* BaSrCa2O8 (space group C2/m): MS1 (remark: doubtful) conduction-band effective mass 0.75 m₀
* rhombohedral Pb3SnSe4 (space group R-3m), under biaxial strain of -1% in the (0001) plane: DFT (PBEsol) lowest optical-branch frequency at the BZ center (negative for an imaginary mode) 40.59 cm^-1